Computed values

| formula | system | functional | mean Bader charge of Si [e] | mean Bader charge of Hf [e] | mean Bader charge of Zr [e] | mean Bader charge of O [e] |
|---|---|---|---|---|---|---|
| Si-substituted Pbca Hf0.5Zr0.5O2 (antipolar orthorhombic), Si/(all cations) = 6.25% | lattice-matched to the polar phase's (001) plane under 0% biaxial strain, own minimum-energy orientation, cation disorder from a single Hf15Zr15Si2O64 SQS | r2SCAN+rVV10 | 3.26 | 2.73 | 2.69 | -1.37 |